Computed values

We ran r²SCAN ΔSCF on an In atom (with a share of the trapped electrons; neighbours O at 2.16, 2.27, 2.27 and 2.36 Å; nearest metal In at 3.04 Å; 1.6 Å from the defect) at an O vacancy with one H 2.3 Å away (charge -1; as H on metal; the missing O was bonded to 2 In and 1 Zn; the metals nearest to the vacant site are In at 1.6 Å, In at 1.8 Å, Zn at 2.3 Å, Zn at 2.8 Å and Zn at 3.3 Å) in amorphous In-Ga-Zn oxide (In:Ga:Zn = 2:1:2) (remark: not checked against measurements; a learned potential made the glass; metals trap two of the electrons, and in HSE06 such forms are almost never as stable as charge +1; without the cell's charged background, about 0.2 eV higher per unit of positive charge) and found that its core-electron binding energy shift ΔCEBE of In 3d from the In mean in the defect-free film is -0.06 eV.
When the aqueous cleavage of the Si-N bond of Si(NH2)3-NHSiH3 (a cluster model of silicon nitride) by water (helped by H3PO4) (3 further explicit waters, etchant at 1 mol/L, associative path) is calculated with LC-ωPBE-D3(BJ)/SMD//B3LYP-D4 (remark: this method missed its lab check), the ΔGRC relative to isolated reactants (T = 25 °C) is -19.9 kJ mol⁻¹, the free energy of intermediate 1 (adduct) at 25 °C with respect to the separated reactants is -26.1 kJ mol⁻¹, the ΔG(separated reactants → TS2) at 25 °C with 2 H transfers in TS2 is -22.2 kJ mol⁻¹, the Gibbs energy ΔG of the 2nd intermediate (addition complex) relative to the infinitely separated reactants at 25 °C is -73.2 kJ mol⁻¹ and the G(INT3, adduct) − G(separated reactants) at 25 °C is -51.7 kJ mol⁻¹.
When a free-standing (101) film of 8 cation layers cut from polar orthorhombic (Pca21) HfO2 (polar axis c, with 1 × (O added as a peroxide) on each face per 36 Å² cell) is calculated with r²SCAN on r²SCAN+rVV10 geometries (remark: not checked against measurements; includes the effect of the field from its faces' net charge; the bare film is only metastable; it may have no barrier to the lower form; only metastable), the oxygen adsorption energy E_ads per adatom in the peroxo configuration, with respect to the clean film and O2 (exothermic if negative) is -0.317 eV.
When the band of the Ga-O stretch of OH bonded to Ga (one mode per cell) at the reacting site before the step O-H* + SiH3(NiPr2) → O-SiH3* + HNiPr2 on a-InGaZnO4 (6.9 OH/nm²) (simulation cell of 1.2 nm²) is calculated with r²SCAN+rVV10 (remark: not checked against measurements; one small patch, and a learned potential made the glass), the infrared intensity I⊥ (per cell, field perpendicular to the surface plane) is 19 km/mol.
We ran PBEsol ΔSCF on r²SCAN+rVV10 geometries on a C atom (in C2H2F3O2; bonded to H, 2 O and C) of reacted CF3COOH (turned into C2H2F3O2 (with H from the slab, on Si)) on Si(111):H with a single H on every topmost Si atom (surface coverage 0.87 nm⁻²) (remark: not checked against measurements; other products may be lower) and found that its chemical shift ΔEb of the carbon 1s binding energy relative to carbon bonded to 2 oxygen atoms and to carbon in CF3COOH vapour is -3.14 eV.
When water-induced Ge–Ge bond scission in the Ge(OH)2F-GeH3 cluster model of germanium in aqueous solution (alt. to lowest path found, direct mechanism with no adduct intermediate, pure H₂O, 3 additional explicit H₂O) is calculated with ωB97M-V/SMD//B3LYP-D4 (remark: this method missed its lab check; a structure keeps a stray imaginary mode; ωB97M-V's barriers for Ge and SiGe are far above those from measured etch rates), the ΔG‡ at 25 °C (maximum rise in G from the reactants or any prior minimum) is 169.3 kJ mol⁻¹.
We ran RPBE//rev-vdW-DF2 on the reaction RuH(PF3)4* → Ru(PF3)4* + H* on Al/Ru-terminated RuAl(110) (remark: this method puts whole depositions too far uphill) and found that its reaction energy with each species adsorbed separately is -0.47 eV.
We ran rev-vdW-DF2 on SiHI2* on acac-precovered Si-terminated CoSi2(111) (3.4 acac per nm²) (1.49 nm² cell, acac: acetylacetonate) (remark: a pose with a barely broken bond is lower; an adsorbed state may be short-lived; the layer has a lower arrangement that the search missed) and found that its net atoms-in-molecules (AIM) charge of the adsorbate is -0.43 e, its work function change upon adsorption, ΔΦ is 0.40 eV and its top harmonic vibrational frequency of the adsorbed species is 2275 1/cm.
When the gas-phase dissociation CoCp(CO)(OH2) → CoCp(OH2) + CO is calculated with B2GP-PLYP-D3(BJ)//ωB97X-D3(BJ) (remark: not checked against measurements; a ground state's spin is unsure; spin-contaminated), the dissociation energy at 0 K is 0.91 eV.
We ran r²SCAN on HSE06 geometries on a tin-on-hafnium substitution in HfSiO4 (No. 141) (charge -1, spin 1/2, about D2d symmetry, nucleus: Hf with 8 O at 2.08 to 2.27 Å, 6.59 Å from the atom with the most spin, mean of 4 alike) (remark: this charge is never the stable one; the isotropic part lacks core polarization) and found that its isotropic component of the ¹⁷⁷Hf hyperfine tensor is 3.15 MHz and its ¹⁷⁷Hf dipolar HFC A_dip (A∥ = A_iso + 2A_dip) is 0.16 MHz.
We ran DFT (LDA) on wurtzite AlN with 8.33% Y on the cation sublattice (biaxially strained (-1%) (0001) film, single Al44Y4N48 SQS, coherent polarization reversal through the layered hexagonal phase) (remark: not checked against measurements) and found that its energy barrier for polarization reversal is 454.1 meV per formula unit and its energy of the switched state referenced to the as-built state, dopants staying on the same sites is 0.5 meV per formula unit.
We ran ωB97X-D3(BJ) on the gas-phase protolysis Sn(CH3)4 + CH3OH → Sn(CH3O)(CH3)3 + CH4 and found that its length of the new tin–oxygen bond in the first reaction product is 1.98 angstrom, its Sn–O Mayer bond order in the first product (new bond) is 0.82, its Sn Hirshfeld charge (first product) is 0.59 e, its H-C distance (new bond, second product) is 1.10 angstrom and its BO_Mayer(H–C) of the new bond in product 2 is 1.00.
When 2H-WSe2 (P63/mmc) with a substitutional Ge_Se density of 6.7×10²⁰ cm⁻³ (2.08% of the Se sublattice) (ordered uncharged dopants in a bulk layered crystal, r2SCAN+rVV10-optimized lattice of the undoped material, spin-orbit effects ignored) is calculated with TASK on r²SCAN+rVV10 geometries (remark: not checked against measurements; the valence band edge is ill-defined), the calculated ⟨E⟩ − Ev of the impurity band in the bandgap is 0.52 eV, the calculated lower edge of the impurity band (IB) in the bandgap relative to EV is 0.46 eV, the calculated highest energy of the in-gap dopant band relative to the VB edge is 0.64 eV, the filling factor of the impurity band within the energy gap is 0.0 %, the projection of the in-gap impurity band onto the Ge atom is 32 % and the weight of the in-gap impurity band on the neighbors of Ge is 26 %.
When the band of the symmetric Mo-O stretch of O bonded to Mo and two Sn (one mode per cell) at the reacting site after the step MoO2Cl2 → MoO2Cl* + Cl* on bare (110) surface of rutile SnO2 (simulation cell of 1.3 nm²) is calculated with r²SCAN+rVV10 (remark: not checked against measurements; the product may have lower forms), the infrared intensity I⊥ (per cell, field perpendicular to the surface plane) is 52 km/mol.
We ran r²SCAN+rVV10 on the ligand transfer F* + AlH(CH3)2 → H* + AlF(CH3)2, which hands H to a top La atom (originally bonded to 9 F) on LaF3(0001) (1.33 nm² cell) (remark: other bonds change too; the saddle may be that of another motion) and found that its change in zero-point energy from the adsorbed state to the transition state is 0.02 eV and its zero-point energy correction to the transition-state energy, relative to the separated reactants is 0.09 eV.
When the gas-phase ligand-exchange reaction Ta(C2H5)F4 + Zn(C2H5)2 → Ta(C2H5)2F3 + Zn(C2H5)F is calculated with ωB97M-V//ωB97X-D3(BJ) (remark: not checked against measurements), the enthalpy change of the reaction at 298 K is 61.5 kJ mol⁻¹, the reaction Gibbs free energy (T = 100 °C, p = 1 bar) is 62.6 kJ mol⁻¹, the reaction Gibbs free energy (T = 200 °C, p = 1 bar) is 62.7 kJ mol⁻¹, the reaction Gibbs free energy (T = 300 °C, p = 1 bar) is 62.9 kJ mol⁻¹ and the reaction Gibbs free energy (T = 400 °C, p = 1 bar) is 63.0 kJ mol⁻¹.
We ran HISS on interstitial O near the interface of Al2O3 on Ge(001) (0.5 Å into the Ge from interface 2, the lower (001) face of Ge against Al2O3, bonded to 3 Ge at charge 0, bonded to 1 Al + 2 Ge at charge -2) (remark: one site in one model; one charge is only metastable; includes a wider rearrangement of the stack; the defect moves or rebonds away from this site; not converged with the cell's size; the same calculation in HSE06 missed its lab check) and found that its 0/-1 CTL with respect to the VBM of Ge is 1.09 eV.
When a 3-atom niobium cluster supported on bare β-Mo2N(001) (most stable structure located, not reacted with the substrate) is calculated with DFT-PBEsol (remark: the same calculation in r2SCAN+rVV10 missed its lab check; rests on an intact structure that is metastable against reacting with the surface), the energy per atom to break the cluster up completely into isolated adatoms on the surface is 0.44 eV, the ΔE for detaching one adatom to infinite separation on the surface is 0.75 eV and the formation energy per atom relative to the bulk metal is 1.18 eV.
We ran RPBE//rev-vdW-DF2 on the dissociation of SiHBr* into SiH* and Br* on the Si-terminated HfSi(210) surface (lattice parameters b < c < a) and found that its activation barrier relative to the adsorbed reactant is 0.04 eV.
When the reaction AlH(CH3)2* → Al(CH3)2* + H* on Al/Ni-terminated NiAl(110) precovered with 2.4 (Cp) per nm² (1.64 nm² cell) is calculated with RPBE//rev-vdW-DF2 (remark: the layer rearranges into a higher form than its reference, and a lower one may exist; the search may have missed a lower arrangement of the layer; the clean surface's cell may differ in width), the ΔΔE_TS (covered − clean, each vs. gas phase) is 0.57 eV.
When BP (F-43m) with 6.25% of the B atoms replaced by Si (2.7×10²¹ cm⁻³) (neutral dopants in a periodic supercell, undoped r2SCAN lattice parameters, without SOC) is calculated with DFT-r2SCAN (remark: the same calculation in HSE06 missed its lab check; the Fermi level is uncertain), the EF relative to the VB edge is 1.764 eV.
We ran r²SCAN+rVV10//rev-vdW-DF2 on dissociation of adsorbed CH2C(CH)N into adsorbed CH2CN and CH on Al/Cu-terminated η2-CuAl(001) (axis setting b < c < a) (remark: the same calculation in rev-vdW-DF2 missed its lab check; the surface itself rearranges) and found that its activation barrier relative to the adsorbed reactant is 1.35 eV.
We ran RPBE//rev-vdW-DF2 on AlClI2/D0_23-ZrAl3(110) (Al-terminated) (remark: the same calculation in rev-vdW-DF2 missed its lab check on binding energies; some starts fell apart, so it may be short-lived) and found that its adsorption Gibbs free energy ΔG_ads(T, p) at T = 200 °C and p = 10 Pa, harmonic approximation is -0.16 eV, its adsorption Gibbs free energy ΔG_ads(T, p) at T = 300 °C and p = 10 Pa, harmonic approximation is 0.11 eV and its adsorption Gibbs free energy ΔG_ads(T, p) at T = 400 °C and p = 10 Pa, harmonic approximation is 0.38 eV.
When substitutional Ta at a site 5.2 Å below the Mo(111) surface is calculated with BEEF-vdW on rescaled rev-vdW-DF2 geometries (remark: the same calculation in rev-vdW-DF2 missed its lab check on pure metals), the E_f(Ta_Mo) with respect to solid Ta and Mo is -0.37 eV.